Calculated properties

gaseous YH(NEtMe)2, name: bis(ethylmethylamido)hydridoyttrium / binary-encounter-Bethe (BEB) theory on G0W0 levels//ωB97X-D3(BJ) (remark: not checked against measurements) / total electron-impact ionization cross section at the peak 29.3 Å² / incident electron energy at maximum ionization cross section 70 eV
complex of hydrogen with silicon-site phosphorus close to where HfSiO4 meets (001)-oriented Si, 3.2 Å into the Si from interface 1, the upper (001) face of Si against HfSiO4 / HISS (remark: one site in one model; a metastable level in HSE06; its depth differs with its charge; the same calculation in HSE06 missed its lab check) / thermodynamic charge-state transition energy (+1/0) from the top of the silicon valence band 0.36 eV
a-Ga-Zn-O (cation ratio Ga:Zn = 2:1), O atom (neighbours Ga at 1.85 Å (which has 4 O), Ga at 1.87 Å (3 O), Zn at 2.17 Å (6 O); 2.92 Å from the defect) at an O vacancy (charge 0; the missing O was bonded to 2 Ga and 1 Zn; nearest metals Ga at 1.5 Å, Ga at 1.7 Å, Zn at 2.2 Å, Ga at 3.2 Å and Ga at 3.3 Å) / LAK with a full core hole on r2SCAN geometries (remark: such values missed their lab check; a learned potential made the glass) / E_onset(with defect) − E_onset(without defect) for the same atom's O K-edge absorption -1.08 eV / defect-induced shift of the same atom's O K-edge absorption centroid 0.17 eV
tantalum nitride in Fm-3m, no. 225, free-standing (111) nanofilm (thickness 0.38 nm), 3 atomic layers, both faces Ta-terminated, 300 K, current along [10-1], by projection on atomic spheres / r²SCAN / relative contribution of atomic layer 1 from the top (tantalum) to the ballistic conductance 44.7 % / relative contribution of atomic layer 2 from the top (nitrogen) to the ballistic conductance 10.5 %
amorphous In-Ga oxide (In:Ga = 3:1), Ga atom (neighbours O at 1.82, 1.88 and 1.94 Å; H at 1.55 Å; nearest metal In at 2.75 Å; 1.55 Å from the defect) at interstitial H (charge -1; as H on metal; nearest metals Ga at 1.6 Å, In at 2.3 Å, In at 3.0 Å, Ga at 3.4 Å and In at 3.5 Å) / LAK on r2SCAN geometries (remark: such values missed their lab check; a learned potential made the glass; usually not the lowest form at this charge; includes a lasting rearrangement of the glass) / gallium-71 quadrupolar coupling C_Q -25.7 MHz / EFG asymmetry parameter η 0.53
clean α-Al2O3(0001) surface, P atom (bonded to 3 Cl, and to Al of the surface) of intact adsorbed PCl3, coverage 0.73 per nm² / r2SCAN ΔSCF on r2SCAN+rVV10 geometries (remark: not checked against measurements; at best metastable, as a reacted form is lower; less sure, as electrons probably drifted into a level that the hole pulls down) / P 2p3/2 binding energy shift relative to P bonded to 3 Cl in gas-phase PCl3 -0.40 eV / screening term in ΔEB(P 2p3/2) relative to P bound to 3 Cl in PCl3(g) -1.37 eV
Ge(111), with one Cl on each top Ge atom, after adsorbing 21.7 O per nm², 1.25 nm² cell / r2SCAN+rVV10 (remark: a rebuilt layer, which a real surface needn't reach; from a provisional projection) / average ICOHP between added O and its bonded Ge neighbors (2 in all, at least one more than 0.6 Å above it) -7.78 eV / O–Ge bond order ⟨ICOBI⟩ for added O with 2-fold Ge coordination and at least one bonded Ge more than 0.6 Å above it 0.77
the reactant complex of the gas-phase protolysis Rh(C2H4)2Cp + HBr → Rh(C2H4)2Br + CpH, singlet / ωB97M-V//ωB97X-D3(BJ) (remark: not checked against measurements) / enthalpy change from the free reactants at 298 K -29.3 kJ mol⁻¹
glassy WO3, one He atom, at one cell's bottleneck, centred 3.65 Å from the nearest atom of the undisturbed glass, closest contact He to O 3.64 Å / rev-vdW-DF2 on r2SCAN+rVV10 geometries (remark: not checked against measurements; a learned potential made the glass; its cells are open ones, with large voids; the top is approximate, as no saddle converged) / energy barrier for permeation from the gas phase to the highest saddle point on the most favourable path through the glass -0.02 eV
magnesium and tungsten co-doped HfO2, monoclinic P21/c polymorph, 3.12% and 3.12% of cation sites respectively, stress-free, one quasi-random Hf30MgWO64 cell / HSE06 (remark: not checked against measurements) / calculated E_gap (counting any defect levels) 3.77 eV
gaseous Cr(OAc)3, name: tris(acetato)chromium / ωB97X-D3(BJ) / centre-to-ligand Cr–O distance 2.000 Å / narrowest O–Cr–O angle 66 ° / largest angle subtended at Cr by two O atoms 162 °
fluorinated (111) face of bixbyite-structured In2O3 carrying 3.4 bridging fluorine atoms per square nanometer, surface In atom (bonded to 5 O, and to O of the adsorbate; 1.6 Å below the adsorbate-free surface's top heavy atom) beside reacted acetylacetone (enol) (split into C5H7O2 (on In) and H (on O)), coverage 0.56 per nm² / HSE06 ΔSCF on r2SCAN+rVV10 geometries (remark: its lab check passed, but had no case like this; its calibration, in a metal, may not carry over; other products may be lower) / binding energy Eb of the indium 3d5/2 level with respect to the vacuum level of the surface without adsorbates (calibrated to one measured line) 450.02 eV
the gas-phase ion-pair formation e⁻ + SbCl3(py) → SbCl2(py)⁺ + Cl⁻ + e⁻, py: pyridine / PBE0-D3(BJ)//ωB97X-D3(BJ) (remark: not checked against measurements) / thermochemical threshold at 0 K 5.87 eV
rock-salt AlN co-doped with 8.33 at.% In and 8.33 at.% Lu (cation basis), stress-free, one quasi-random Al40In4Lu4N48 cell / LDA (remark: not checked against measurements) / lattice constant a 4.147 Å
Ti(C6H6)* on Si/Ti-terminated Ti5Si3(0001) / optB88-vdW//rev-vdW-DF2 (remark: the same calculation in rev-vdW-DF2 missed its lab check; the program warned about an electronic state) / formation energy relative to Ti(s), CH4(g) and H2(g) 4.09 eV
(101) surface of α-cristobalite SiO2 with 4.9 Q³ silanols/nm², band of the Si-O stretch of OH bonded to Hf and Si (one mode per cell) at the reacting site before the step O-HfCl3* + Me2NNH2 → O-HfCl2(NHNMe2)* + HCl (earlier: HfCl4 binds at O-H and loses Cl as HCl), 1.6 nm² cell / PBEsol (remark: such values missed their lab check in r2SCAN+rVV10; less sure, as it couples to atoms that were held) / wave number (harmonic) 807 1/cm
ruthenium in P63/mmc, no. 194, ordered Cr-for-Ru substitution (1 per 16 Ru sites), neutral Ru15Cr cell of symmetry P-6m2 / r²SCAN (remark: good to about 1 Å³) / (V_alloy − V_host) per Cr atom -0.7 Å3
second transition state in the aqueous cleavage of the Si-N bond of SiCl(OH)2-NHSiH3 (a cluster model of nitride with leftover Cl) by HF with H3PO4, 3 further explicit waters, etchant at 1 mol/L, its parts already together, associative path; at this point: H transfer / ωB97M-V/SMD//B3LYP-D4 / WBI of the Si–N bond to the leaving group 0.64 / IAO-derived charge of the silicon center 1.74 e / intrinsic atomic orbital (IAO) charge of the departing nitrogen -1.08 e
gas-phase dissociative ionization e⁻ + SbCl2(OiPr) → SbCl2 + OiPr⁺ (rearranged) + 2 e⁻ / PBE0-D3(BJ)//ωB97X-D3(BJ) (remark: not checked against measurements) / thermochemical threshold at 0 K 8.69 eV
clean Pt(111), ordered monolayer of the carboxylic acid C5H10O2 (R-COOH → RCOO* + ½ H2, R = butyl) / optB88-vdW on rev-vdW-DF2 geometries (remark: this kind of calculation missed its lab check) / optimal packing density among 3.75, 4.28 and 5 (lowest energy per molecule) 4.28 molecules/nm²
Li_Al at the 180° domain wall parallel to (10-10) in hexagonal wurtzite AlN, the zigzag inversion boundary IDB*, charge -2, one defect per 185 Å² of wall, wall moving held flat / r2SCAN+rVV10 (remark: not checked against measurements; uncorrected for its images' field, which can attract the wall) / domain-wall step barrier through the defect, easier direction 4.733 eV / activation energy for the domain wall to step through the defect (harder direction) 5.193 eV / overall energy barrier for the domain wall to pass the defect, easier direction 6.300 eV / highest overall energy barrier for domain-wall motion past the defect in the harder direction 6.300 eV
post-reaction complex for the gas-phase ligand metathesis SnCl2 + BBr3 → SnBrCl + BBr2Cl, singlet / PBE0-D3(BJ)//ωB97X-D3(BJ) (remark: not checked against measurements) / enthalpy change from the free reactants at 298 K -55.7 kJ mol⁻¹
beta-gallium oxide in C2/m, no. 12, P on the O site, charge -1, at a 3-fold site of O, Cs symmetry / r²SCAN / average P–Ga bond length over 3 bonds to the defect P 2.237 Å / total spin moment m_spin 0 μ_B
Nb–N bond cleavage in NbO(OH)2-NHNbO(OH)2 (a cluster model of an oxidized niobium nitride surface) by H3PO4 in aqueous solution, 3 further explicit waters, etchant at 1 mol/L, a path on which the metal first binds the new group / ωB97M-V/C-PCM//B3LYP-D4 (remark: this method missed its lab check; includes the metal's uptake of water; the metal may hold too few waters; forms with a further bridge, which can be much lower, were left out) / Gibbs energy ΔG of the post-reactive complex relative to the reactants at infinite separation (25 °C) -175.0 kJ mol⁻¹